Q: What does rev-vdW-DF2 give for an ordered monolayer of the sulfonic acid C8H18O3S (R-SO3H → RSO3* + H*, R = octyl, H* on a surface anion) on bare AlN(10-10) (2.59 molecules per nm², 2 per cell) (remark: this kind of calculation missed its lab check; such tilts were far too large)?
A: The average tilt of the tails away from the perpendicular to the surface is 60.5 °.

Task: estimate the rev-vdW-DF2 result for an ordered monolayer of the thiol C18H38S (R-SH → RS* + H*, R = octadecyl, H* on a surface anion) on bare RuO2(110) (3.4 molecules per nm², 2 per cell) (remark: this kind of calculation missed its lab check; r2SCAN+rVV10's magnetism here may be an artefact; such tilts were far too large; without spin, though the layer may be magnetic).
Answer: average tilt of the tails away from the perpendicular to the surface 53 °

Task: estimate the rev-vdW-DF2 result for an ordered monolayer of the thiol C8H18S (R-SH → RS* + ½ H2, R = octyl) on bare WC(0001), ending in W (3.9 molecules per nm², 2 per cell) (remark: this kind of calculation missed its lab check; such tilts were far too large).
Answer: average tilt of the tails away from the perpendicular to the surface 44 °

Task: estimate the rev-vdW-DF2 result for an ordered monolayer of the alkyne C14H26 (C-H* + R-C≡CH → C-CH=CHR*, R = dodecyl) on diamond(111) with complete H termination of the top C atoms, one H each (grafting density 5.21 molecules/nm², 2 per simulation cell) (remark: this kind of calculation missed its lab check; such tilts were far too large).
Answer: average tilt of the tails away from the perpendicular to the surface 26 °